Calculated properties

CsFeAlH6(0001) surface [P312], non-spin-polarized; r2SCAN+rVV10; E_surf: 0.5 J/m^2
2H-molybdenum disulphide; rev-vdW-DF2; mass density: 4.95 g/cm^3; energy relative to competing phases: -291 meV atom⁻¹; vs experimental value: density 5.06 g/cm³ (molybdenite)
ferric vanadate [P-1]; r2SCAN+U; mass density: 4.73 g/cm^3; energy relative to competing phases: 31 meV atom⁻¹; vs experimental value: FeVO4 (phase not stated): density 3.65 g/cm³ (crystalline phase)
BaMgPt2O6 [C2/m]; r²SCAN; mass density: 7.14 g/cm^3; energy relative to competing phases: -23 meV atom⁻¹; E_coh: 4.91 eV per atom